shorted PbTiO₃-based FeCAP (P4mm phase, (001) orientation) with Pt(001) electrodes, 17 cation planes thick, ending in TiO2, at -3% biaxial strain, fcc Pt strained to fit the film, abrupt single-domain model | LDA on r2SCAN+rVV10 geometries (remark: not checked against measurements) | out-of-plane electric field in the film (negative if it opposes the polarization): 0.7 MV/cm
wurtzite AlN(0001) capacitor with short-circuited Pt(001) electrodes, 8 cation planes thick, fcc Pt strained to fit the film, abrupt single-domain model | r2SCAN+rVV10 (remark: not checked against measurements) | out-of-plane electric field in the film (negative if it opposes the polarization): 1.0 MV/cm
a shorted capacitor of wurtzite AlN (0001) between CoAl(110) electrodes, 8 cation planes thick, CsCl-type CoAl strained to fit the film, abrupt single-domain model | RPBE on r2SCAN+rVV10 geometries (remark: not checked against measurements) | out-of-plane electric field in the film (negative if it opposes the polarization): 2.9 MV/cm
MFM capacitor at V = 0 (film: Pca21 Hf₀.₅Zr₀.₅O₂ (001), both electrodes: ZrN (111) with Zr termination), 8 cation planes thick, ordered alloy, rock-salt ZrN strained to fit the film, abrupt single-domain model, polarization counted from cubic fluorite | r2SCAN+rVV10 (remark: not checked against measurements; the electrode is strained by up to 6.7%; a band edge is near the Fermi level in r2SCAN+rVV10, so carriers may spill into the film) | out-of-plane electric field in the film (negative if it opposes the polarization): -3.9 MV/cm